Q: What does HSE06 give for BaAu (space group P63/mmc) (remark: doubtful: it includes the strain energy of another functional's geometry)?
A: The formation energy per atom is -0.60 eV/atom.